Computed values

Q: What does harmonic transition-state theory on rev-vdW-DF2 give for the reaction Ru(EtCp)(dmpd)* + O* → Ru(cyclo[C(CH2CH3)CCHCHCH])(dmpd)* + OH* on Ru(10-15) (dmpd: 2,4-dimethylpentadienyl) (remark: this method missed its lab check on barriers; the barrier may be far too high, as the path may not begin at the reactant's lowest pose)?
A: The log10 of the site-normalized forward rate constant in s⁻¹ at unit coverages, 200 °C is -1.1, the log10 of the site-normalized forward rate constant in s⁻¹ at unit coverages, 300 °C is 1.3, the log10 of the site-normalized forward rate constant in s⁻¹ at unit coverages, 400 °C is 3.0 and the common logarithm of the rate constant of the back reaction in s⁻¹ per site, at 300 °C and unit coverages is -9.5.

Q: What does harmonic transition-state theory on rev-vdW-DF2 give for the reaction Mo(CH2CHCH2)Cp(CO)2* → MoCp(CO)2* + CH2CHCH2* on Mo(110) (remark: this method missed its lab check on barriers; it probably has a faster way to split; only an estimate, as no saddle converged)?
A: The log10 kf(200 °C) in s⁻¹ is 11.3, the log10 kf(300 °C) in s⁻¹ is 11.6, the log10 kf(400 °C) in s⁻¹ is 11.8, the common logarithm of the rate constant of the back reaction in s⁻¹ per site, at 300 °C and unit coverages is -0.8 and the base-10 logarithm of the reactive sticking coefficient at 300 °C is 0.0.